Crystal; Symmetry; Method; Remark; Heat of formation [eV/atom]; measured
K2O3Ti; No. 44; TM; -; -2.39; K2O3Ti (Cmcm): formation enthalpy = -1610 kJ/mol
As2Ga2InSb; No. 8; PET-OMAD-S (machine-learned potential); -; -0.20; -
Cs2HgSe4Sn; No. 82; r2SCAN; -; -0.88; -
Al2AsIn2N3; No. 8; HSE06; -; -0.38; -
IKO6Sr2; No. 148; SevenNet-l3i5 (machine-learned potential); -; -1.77; -
CrNi2S4; No. 121; r2SCAN+rVV10; -; -0.57; -
Al3Hf3Si2Zn; No. 189; PBEsol; -; -0.50; -
Ag2CaSe4; No. 88; LDA; doubtful: it includes the strain energy of another functional's geometry; -0.48; -
AgAlGa4Te8; No. 111; SevenNet-l3i5+D3(BJ) (machine-learned potential); -; -0.29; -
AlAs3Ga2; No. 25; r2SCAN+rVV10; doubtful: it includes the strain energy of another functional's geometry; -0.49; -
Sb2AlAs3; P-3m1; HSE06; doubtful: it includes the strain energy of another functional's geometry; 0.00; -
In4SSe3; No. 8; r2SCAN+D4; -; -0.69; -
AlC2W2Zr3; No. 156; SCAN; -; -0.23; -
As2Cs2HgNa2; No. 166; HSE06; -; -0.43; -
AgBr4I2Na2Y; No. 1; PBEsol; -; -1.47; -
NiTi2Zr; No. 123; PET-OMat-S (machine-learned potential); -; -0.17; -
AsH2Rb; No. 44; PBEsol; -; -0.21; -
AuRh2Zn3; No. 65; optB86b-vdW; -; -0.38; -
CaZn3S2Se2; Amm2; LDA; -; -1.00; -
Ba2LaS3; No. 164; PET-OMat-S (machine-learned potential); -; -2.08; -
Ba4CaSe5; No. 139; PET-OMat-S+D3(BJ) (machine-learned potential); -; -2.03; -
CuS3Y2; No. 164; PBEsol; -; -1.56; -
Ce2O2Te; No. 164; LDA; doubtful: it includes the strain energy of another functional's geometry; -2.92; -
SrTaNO2; P4mm; SCAN; -; -2.66; -